1. LiCrO3F (#186), wavelength: 1064: at 1064 nm, r2SCAN carried to HSE06's gap by Miller's rule maximum phase-matched effective nonlinear coefficient at 1064 nm 0.11 pm/V, NLO FOM d²/n³ (phase-matched, 1064 nm) 0.00 pm²/V², Kurtz–Perry effective NLO coefficient dKP at a fundamental wavelength of 1064 nm 1.46 pm/V, maximum SHG coefficient d for parallel pump and harmonic polarizations at 1064 nm 3.53 pm/V